Computed values

r2SCAN meta-GGA gives the (001) surface of V48Ga15BC16 (Fmm2) a surface energy of 2.56 J/m2.

r2SCAN meta-GGA predicts that the (100) surface of ordered Sr3Ge0.75Si0.25O2 (I23, cubic) has a surface energy of 0.90 J/m2.

r²SCAN+U+rVV10 predicts that the (011) surface of NaCrF6 (P-1, triclinic) has a surface energy of 0.20 J/m2.

r²SCAN+D4 predicts that the (01-11) surface of Bi8Se (P-3m1, trigonal) has a surface energy of 0.31 J/m2.

r²SCAN+rVV10 predicts that the (210) surface of CaSnTeSe (P4/mmm, tetragonal) has a surface energy of 0.44 J/m2.

r2SCAN meta-GGA predicts that the (10-13) surface of B5O3N3 (P-62m, hexagonal) has a surface energy of 1.55 J/m2.

r2SCAN meta-GGA predicts that the (114) surface of LaVO4 (I41/a, tetragonal) has a surface energy of 0.85 J/m2.

DFT (PBEsol) gives the (001) surface of TiTaCo (I4mm) a surface energy of 2.64 J/m2.

r2SCAN meta-GGA predicts that the (001) surface of La3Ga14Pb2 (I4/mmm, tetragonal) has a surface energy of 0.13 J/m2.

r2SCAN meta-GGA predicts that the (11-20) surface of NiAs-type BeSe has a surface energy of 0.12 J/m2.

r2SCAN meta-GGA predicts that the (100) surface of YAgSe2 (Pnma, orthorhombic) has a surface energy of 0.47 J/m2.

r²SCAN+rVV10 gives the (110) surface of beta-NaGaO2 (remark: may be polar) a surface energy of 1.39 J/m2.

r2SCAN meta-GGA gives the (120) surface of B2AsP (Pna21, orthorhombic) a surface energy of 1.41 J/m2.

r2SCAN meta-GGA gives the (110) surface of SrLaAlTaO5N (Imm2, orthorhombic) (remark: may be polar) a surface energy of 1.61 J/m2.

r2SCAN meta-GGA gives the (01-11) surface of BeTiN2 (P3m1, trigonal) (remark: may be polar) a surface energy of 1.55 J/m2.

r²SCAN+U+rVV10 predicts that the (-221) surface of VO[BO2F(OH)] (P-1) (remark: perhaps lowered by a distortion) has a surface energy of 0.32 J/m2.

r2SCAN meta-GGA gives the (101) surface of ordered Ba0.25Sr0.75Ag (Pm, monoclinic) a surface energy of 0.54 J/m2.

r2SCAN meta-GGA predicts that the (112) surface of SrAcAlTiO6 (P42/mmc, tetragonal) has a surface energy of 1.64 J/m2.

r2SCAN meta-GGA predicts that the (10-10) surface of LiLa3SiS7 (P63) (another cut) has a surface energy of 0.69 J/m2.

r2SCAN meta-GGA predicts that the (210) surface of BeGeP2 (Pna21) (remark: may be polar) has a surface energy of 1.06 J/m2.

r2SCAN meta-GGA gives the (0001) surface of W3C2O2 (R-3m, rhombohedral) a surface energy of 0.04 J/m2.

r2SCAN meta-GGA predicts that the (0001) surface of BaPtSb (P-6m2, hexagonal) has a surface energy of 0.84 J/m2.

r2SCAN meta-GGA gives the (111) surface of NaLi5Cu4Be5Sn4SiS20 (I-4, tetragonal) (remark: may be polar) a surface energy of 0.64 J/m2.

r²SCAN+rVV10 gives the (001) surface of Cs6Pb5GaBr18 (P-1, triclinic) a surface energy of 0.24 J/m2.